rhombohedral InGaZnO$_4$ (IGZO) (space group R3m), (11$\bar{2}$0)-plane biaxial strain: +3%, cell clamped out of plane
functional: r²SCAN
theoretical band gap: 1.42 eV
observed: unstrained InGaZnO4 (R-3m): band gap 3.5 eV (single crystal)

Hf4B3C (space group Pm-3m)
functional: r²SCAN
remark: doubtful: two programs disagree under PBEsol
extinction coefficient at 589 nm: 2.756

MgY2 (space group I4/mmm)
functional: MEAM (force field)
volume: 28.9 Å³/atom

monoclinic C$_7$H$_4$Br$_2$O (space group P2$_1$), lattice parameters set to C$_7$H$_4$Cl$_2$O values
functional: HSE06+D3
theoretical band gap: 3.43 eV

orthorhombic Zr$_2$TiGe$_6$ (space group C222)
functional: WC
density of states within about 0.2 eV of the Fermi level: 0.456 states/eV per atom

W5Te8 (space group C2/m)
functional: LAK
remark: doubtful: it includes the strain energy of another functional's geometry
energy of formation: 0.24 eV/atom

cubic W$_3$Sn (space group Pm$\bar{3}$n)
functional: PBEsol
volume: 16.5 Å³/atom

La2NOCl (space group P3m1)
functional: r²SCAN
elastic constant C33: 88.64 GPa
elastic constant C44: 35.08 GPa
Poisson's ratio (Hill average): 0.299
longitudinal speed of sound in a polycrystal: 4.603 km/s
transverse speed of sound in a polycrystal: 2.465 km/s
elastic Debye temperature: 296.9 K

rhombohedral ordered Sc$_2$GeTe$_{0.25}$Se$_{0.75}$ (space group R$\bar{3}$m)
functional: PET-OMat-S (machine-learned potential)
volume: 21.7 Å³/atom

tetragonal ScOs$_2$Ge$_2$ (space group I4/mmm)
functional: LDA
volume: 16.4 Å³/atom

InAl4As4Sb (space group I-4m2), +1.6% biaxial strain in the (001) plane
functional: HSE06
theoretical band gap: 1.60 eV

Zr3Pd2Cu (space group Cmmm)
functional: SevenNet-l3i5 (machine-learned potential)
remark: doubtful: it relaxed to a cell whose proportions differ from the given one's by over 8%
lowest optical phonon at the zone centre (negative if imaginary): -33.98 cm⁻¹